First-principles data

Compound & Symmetry & Theory & Energy of formation [eV per atom] \\
\hline
olivine-type Mn2SiS4 & - & HSEsol & -1.04 \\
orthorhombic La3SiTe2 & Fddd, orthorhombic & r²SCAN+rVV10 & -1.58 \\
orthorhombic intermetallic MgNiIr & Imma, orthorhombic & r²SCAN & -0.27 \\
rhombohedral ordered InSe0.75S0.25 & R3m, rhombohedral & r²SCAN+rVV10 & -0.66 \\